Computed values

mBEEF run on HgCdSTe (R3m) finished: atomic volume = 30.7 Å^3/atom
r²SCAN run on K₂InGaS₄ (No. 5), 1 + 1 superlattice finished: atomic volume = 33.0 Å^3/atom